DFT results

Al4InGaP4As2 (Cm, no. 8) / r²SCAN / minimum first-shell coordination distance d_min of Al 2.343 angstrom / distance from aluminum to the furthest atom in its first coordination sphere 2.475 angstrom
CoNiCu4Al4 (Cm, no. 8) / r²SCAN / minimum first-shell coordination distance d_min of Al 2.296 angstrom / distance from aluminum to the furthest atom in its first coordination sphere 3.030 angstrom
In2Al6AsPSb6 (Cm) / HSE / minimum first-shell coordination distance d_min of Al 2.452 angstrom / distance from aluminum to the furthest atom in its first coordination sphere 2.731 angstrom
In2AlGaS4 (C2) / GGA-PBEsol / minimum first-shell coordination distance d_min of Al 2.266 angstrom / distance from aluminum to the furthest atom in its first coordination sphere 2.280 angstrom
In4AlN3As2 (Cm) / r²SCAN / minimum first-shell coordination distance d_min of Al 1.875 angstrom / distance from aluminum to the furthest atom in its first coordination sphere 2.039 angstrom
InAl5As5Sb (Cm, no. 8) / HSE / minimum first-shell coordination distance d_min of Al 2.424 angstrom / distance from aluminum to the furthest atom in its first coordination sphere 2.648 angstrom
ordered Al0.75Ga0.25O (C2, no. 5) / HSE / minimum first-shell coordination distance d_min of Al 1.851 angstrom / distance from aluminum to the furthest atom in its first coordination sphere 1.997 angstrom
AlBNP (C2/m) / r2SCAN+rVV10 / minimum first-shell coordination distance d_min of Al 1.876 angstrom / distance from aluminum to the furthest atom in its first coordination sphere 2.087 angstrom